{"compound": "amorphous Si₃₃.₃B₂.₁O₅₄.₃N₁₀.₃", "method": "r2SCAN+rVV10", "remark": "a learned potential made the glass", "material density [g/cm3]": 2.351, "Young's modulus of elasticity [GPa]": 89.9, "average number of nearest neighbors per cation": 3.94, "average bond length [angstrom]": 1.634, "per-atom formation energy [eV/atom]": -2.56}
{"compound": "amorphous germanium-silicon-tellurium (38 at.% Ge, 27 at.% Si and 35 at.% Te)", "method": "r2SCAN+rVV10", "remark": "a learned potential made the glass", "material density [g/cm3]": 4.698, "Young's modulus of elasticity [GPa]": 42.7, "average coordination number": 3.29, "average bond length [angstrom]": 2.518, "per-atom formation energy [eV/atom]": 0.108}
{"compound": "amorphous germanium-sulfur (44 at.% Ge and 56 at.% S)", "method": "r2SCAN+rVV10", "remark": "a learned potential made the glass", "material density [g/cm3]": 3.313, "Young's modulus of elasticity [GPa]": 28.5, "average coordination number": 2.83, "average bond length [angstrom]": 2.303, "per-atom formation energy [eV/atom]": -0.211}
{"compound": "amorphous B₂₁.₂Si₁₂.₄Na₆.₄O₅₉.₉", "method": "r2SCAN+rVV10", "remark": "a learned potential made the glass", "material density [g/cm3]": 2.116, "Young's modulus of elasticity [GPa]": 37.0, "average number of nearest neighbors per cation": 3.78, "average bond length [angstrom]": 1.704, "per-atom formation energy [eV/atom]": -2.66}
{"compound": "amorphous Si₄₀.₉O₁₃.₆N₄₅.₅", "method": "r2SCAN+rVV10", "remark": "a learned potential made the glass", "material density [g/cm3]": 2.955, "Young's modulus of elasticity [GPa]": 217, "average number of nearest neighbors per cation": 4.02, "average bond length [angstrom]": 1.722, "per-atom formation energy [eV/atom]": -1.43}
{"compound": "amorphous Ti₂₀.₉Zr₈.₁Al₂.₄Si₂.₄O₆₆.₃", "method": "r2SCAN+rVV10", "remark": "a learned potential made the glass", "material density [g/cm3]": 4.203, "Young's modulus of elasticity [GPa]": 119, "average number of nearest neighbors per cation": 5.71, "average bond length [angstrom]": 1.975, "per-atom formation energy [eV/atom]": -3.35}
{"compound": "amorphous germanium-silicon-antimony-tellurium (28 at.% Ge, 8 at.% Si, 12 at.% Sb and 52 at.% Te)", "method": "r2SCAN+rVV10", "remark": "a learned potential made the glass", "material density [g/cm3]": 5.319, "Young's modulus of elasticity [GPa]": 23.8, "average coordination number": 2.87, "average bond length [angstrom]": 2.700, "per-atom formation energy [eV/atom]": 0.0536}
{"compound": "amorphous arsenic-antimony-tellurium-selenium (41 at.% As, 18 at.% Sb, 27.5 at.% Te and 13.5 at.% Se)", "method": "a learned potential", "mass density ρm [g/cm3]": 5.283, "atom density [atoms/nm³]": 32.34, "average coordination number": 2.775}
{"compound": "amorphous Al₁₈.₁Ta₇.₆La₇.₃Si₃.₃O₆₃.₇", "method": "a learned potential", "mass density ρm [g/cm3]": 4.949, "atom density [atoms/nm³]": 74.70, "coordination number averaged over all cations": 5.243}
{"compound": "amorphous germanium-silicon-arsenic-tellurium-selenium (18 at.% Ge, 11 at.% Si, 6 at.% As, 53.3 at.% Te and 11.7 at.% Se)", "method": "a learned potential", "mass density ρm [g/cm3]": 4.744, "atom density [atoms/nm³]": 29.18, "average coordination number": 2.692}
{"compound": "amorphous Si₂₃.₄Mg₁₄.₉O₆₁.₇", "method": "r2SCAN+rVV10", "remark": "a learned potential made the glass", "material density [g/cm3]": 2.616, "Young's modulus of elasticity [GPa]": 79.8, "average number of nearest neighbors per cation": 4.26, "average bond length [angstrom]": 1.792, "per-atom formation energy [eV/atom]": -2.97}
{"compound": "amorphous germanium-antimony-tellurium-selenium (22 at.% Ge, 5 at.% Sb, 49 at.% Te and 24 at.% Se)", "method": "r2SCAN+rVV10", "remark": "a learned potential made the glass", "material density [g/cm3]": 5.105, "Young's modulus of elasticity [GPa]": 17.7, "average coordination number": 2.57, "average bond length [angstrom]": 2.610, "per-atom formation energy [eV/atom]": -0.0261}
{"compound": "amorphous Ge39Te40Se21", "method": "r2SCAN+rVV10", "remark": "a learned potential made the glass", "material density [g/cm3]": 5.104, "Young's modulus of elasticity [GPa]": 25.4, "average coordination number": 2.78, "average bond length [angstrom]": 2.572, "per-atom formation energy [eV/atom]": -0.0279}
{"compound": "amorphous La41Si25Ti25Zr9 oxide", "method": "r2SCAN+rVV10", "remark": "a learned potential made the glass", "material density [g/cm3]": 4.871, "Young's modulus of elasticity [GPa]": 91.4, "average number of nearest neighbors per cation": 6.03, "average bond length [angstrom]": 2.207, "per-atom formation energy [eV/atom]": -3.49}
{"compound": "amorphous germanium-antimony-selenium (9 at.% Ge, 16 at.% Sb and 75 at.% Se)", "method": "r2SCAN+rVV10", "remark": "a learned potential made the glass", "material density [g/cm3]": 4.657, "Young's modulus of elasticity [GPa]": 16.2, "average coordination number": 2.39, "average bond length [angstrom]": 2.489, "per-atom formation energy [eV/atom]": -0.0915}
{"compound": "amorphous In₃₀.₄W₄.₉Zn₂.₃O₆₂.₅", "method": "r2SCAN+rVV10", "remark": "a learned potential made the glass", "material density [g/cm3]": 6.980, "Young's modulus of elasticity [GPa]": 92.3, "average number of nearest neighbors per cation": 5.55, "average bond length [angstrom]": 2.113, "per-atom formation energy [eV/atom]": -1.87}